Q: What does HSE06 give for the (100) surface of MgScHf (P4/nmm) (11.1 Å film)?
A: The density of electronic states g(E) within roughly 0.2 eV on either side of the Fermi level is 0.715 states/eV per atom.